Computed values

Formula  Space group  Case  Functional  Remark  Result
orthorhombic YReRu₂Si₂  Cmmm, No. 65  +2% [100] uniaxial strain, lateral dimensions fixed  PBE  doubtful  density of states within about 0.2 eV of the Fermi level 0.821 states/eV per atom
Zn3STe2  I4/mmm  -  PBEsol  -  density of states within about 0.2 eV of the Fermi level 0.260 states/eV per atom
orthorhombic Au₂AgSn  Amm2, No. 38  -  PBEsol  -  density of states within about 0.2 eV of the Fermi level 0.288 states/eV per atom
cubic In₃GaBi₄  P4̄3m, No. 215  -  PBEsol  -  density of states within about 0.2 eV of the Fermi level 0.104 states/eV per atom
cubic TmMg  Pm3̄m, No. 221  -  r2SCAN  doubtful: the average over energy may be far from the value at the Fermi level itself, and can even change the other way  density of states within about 0.2 eV of the Fermi level 4.103 states/eV per atom; mean Fermi velocity 1.027 10⁵ m/s; spin polarisation near the Fermi level -80.21 %
hexagonal AlNbSe₂Te₂  P6̄m2, No. 187  -  LDA+SOC  -  density of states within about 0.2 eV of the Fermi level 1.084 states/eV per atom
trigonal PdAu₂Sn  P3m1, No. 156  P = 8 GPa  PBEsol  -  density of states within about 0.2 eV of the Fermi level 0.310 states/eV per atom
tetragonal Fe₅Pt₃Ni₂  P4/mmm, No. 123  -  PBEsol  -  density of states within about 0.2 eV of the Fermi level 0.707 states/eV per atom; spin polarisation near the Fermi level -45.38 %; largest spin moment on one atom 2.772 μB
monoclinic PtRuNi₂Si₄  Pm, No. 6  -  PBE  -  density of states within about 0.2 eV of the Fermi level 0.297 states/eV per atom
orthorhombic LaZn₂Pt₃  Cmmm, No. 65  -  PBE  doubtful: the k-mesh, or the interpolation on it, may be too coarse  density of states within about 0.2 eV of the Fermi level 0.530 states/eV per atom
monoclinic HfZrSe₂Te₂  P2/m, No. 10  uniaxial strain ∥ [001]: +2.4%  revTPSS  -  density of states within about 0.2 eV of the Fermi level 0.138 states/eV per atom
hexagonal HgBiO₂  P6₃/mmc, No. 194  P = 6 GPa  BLYP  -  density of states within about 0.2 eV of the Fermi level 0.466 states/eV per atom
hexagonal Cu₂AlSn  P6̄m2, No. 187  -  PBE  doubtful  density of states within about 0.2 eV of the Fermi level 0.298 states/eV per atom
MAX-phase chromium aluminium carbide  -  -  MS2  -  density of states within about 0.2 eV of the Fermi level 0.615 states/eV per atom
hexagonal TaWTe₄  P6̄m2, No. 187  -  r²SCAN+rVV10  -  density of states within about 0.2 eV of the Fermi level 0.477 states/eV per atom
NbWS₂Te₂  -  two-dimensional (2D) nanosheet, +0.5% in-plane biaxial strain  rVV10  -  density of states within about 0.2 eV of the Fermi level 0.668 states/eV per atom
trigonal AuCuSn₂  P3̄m1, No. 164  -  PBE  -  density of states within about 0.2 eV of the Fermi level 0.341 states/eV per atom; mean Fermi velocity 11.06 10⁵ m/s
WTaSe2Te2  P3m1  at 8 GPa  rev-vdW-DF2  -  density of states within about 0.2 eV of the Fermi level 0.609 states/eV per atom
monoclinic Ge₂Si₅C  Pm, No. 6  -  PBE  -  density of states within about 0.2 eV of the Fermi level 0.117 states/eV per atom
tetragonal copper monoxide (CuO)  P4₂/mmc, No. 131  under biaxial strain of -1.2% in the (001) plane  PBE  -  density of states within about 0.2 eV of the Fermi level 0.557 states/eV per atom; mean Fermi velocity 2.996 10⁵ m/s
orthorhombic Hf₂TiSe₆  Immm, No. 71  -  PBEsol  -  density of states within about 0.2 eV of the Fermi level 0.545 states/eV per atom; spin polarisation near the Fermi level 59.98 %; largest spin moment on one atom 0.477 μB
trigonal Pb₃C₂Ge  P3m1, No. 156  uniaxial strain ∥ [0001]: +1.5%  r²SCAN+rVV10  -  density of states within about 0.2 eV of the Fermi level 0.222 states/eV per atom
tetragonal CaCoNiAs₂  I4̄m2, No. 119  -  PBE  -  density of states within about 0.2 eV of the Fermi level 0.737 states/eV per atom; spin polarisation near the Fermi level -35.58 %; largest spin moment on one atom 0.707 μB
hexagonal ZnBC  P6̄m2, No. 187  -  PBE  -  density of states within about 0.2 eV of the Fermi level 0.241 states/eV per atom
delta-titanium(II) hydride  -  -  r2SCAN  -  density of states within about 0.2 eV of the Fermi level 0.557 states/eV per atom; mean Fermi velocity 1.970 10⁵ m/s
NbN  Fm-3m  at 1.5 GPa  PBEsol  -  density of states within about 0.2 eV of the Fermi level 0.470 states/eV per atom
trigonal Mo₂ReS₆  P3m1, No. 156  under biaxial strain of +3% in the (0001) plane  PBE+D3(BJ)  -  density of states within about 0.2 eV of the Fermi level 0.353 states/eV per atom; spin polarisation near the Fermi level 15.70 %; largest spin moment on one atom 0.366 μB; energy relative to the unstrained cell 15.72 meV/atom; mean in-plane stress, positive in tension 5.027 GPa
monoclinic Ti₂PtNiSi₄  Pm, No. 6  under biaxial strain of -1% in the (001) plane  PBEsol  -  density of states within about 0.2 eV of the Fermi level 0.332 states/eV per atom
TiW  Cmmm  +3% uniaxial strain along [010], other dimensions held  WC  -  density of states within about 0.2 eV of the Fermi level 1.351 states/eV per atom; mean Fermi velocity 4.079 10⁵ m/s
orthorhombic NbTaSi₂  Cmmm, No. 65  -  LDA  doubtful  density of states within about 0.2 eV of the Fermi level 0.461 states/eV per atom
trigonal Pb₃Ge₂Si  P3m1, No. 156  P = 1.5 GPa  LAK  -  density of states within about 0.2 eV of the Fermi level 0.115 states/eV per atom
corundum-type Ti2O3  R-3c  +1% uniaxial strain along [11-20], other dimensions held  PBE  doubtful  density of states within about 0.2 eV of the Fermi level 0.413 states/eV per atom